Task: estimate the DD-PBE0 on HSE06 geometries result for a Mn substitutional on Ga adjacent to a Zn substitutional on Ga (Mn_Ga–Zn_Ga) in wurtzite GaN [P6_3mc, No. 186] (charge -1, spin 2, about Cs symmetry, nucleus: Ga with 4 N at 1.93 to 1.95 Å, 3.21 Å from the atom with the most spin, mean of 2 alike) (remark: the isotropic part lacks core polarization).
Answer: isotropic ⁶⁹Ga hyperfine coupling a 14.9 MHz and axial ⁶⁹Ga hyperfine coupling b (A∥ = a + 2b) 0.84 MHz

Task: estimate the PBEsol on HSE06 geometries result for Sr on Ga's site in β-Ga2O3 [C2/m] (charge 0, spin 1/2, on the Ga site with 6 O at a mean 2.00 Å, about C1 symmetry, nucleus: Ga with 4 O at 1.82 to 1.86 Å, 2.92 Å from the atom with the most spin) (remark: a lower, rearranged state exists; the isotropic part lacks core polarization).
Answer: isotropic ⁶⁹Ga hyperfine coupling a -35.1 MHz and axial ⁶⁹Ga hyperfine coupling b (A∥ = a + 2b) -0.55 MHz